Al2Os2Ca2B in I4/mmm, no. 139 | r²SCAN | energy above competing phases 3 meV/atom
Cu2Li2O3 in Immm, no. 71 | r²SCAN | energy above competing phases 44 meV/atom
barium silicofluoride in R-3, no. 148 | r²SCAN+rVV10 | energy above competing phases -184 meV/atom
ScTm3S6 in R3, no. 146 | r²SCAN | energy above competing phases 19 meV/atom